Computed values

Crystal & Symmetry & Theory & Surface energy [J m⁻²] \\
\hline
Tl₃Dy₅ (11-22) & P6₃/mcm & r2SCAN & 1.02 \\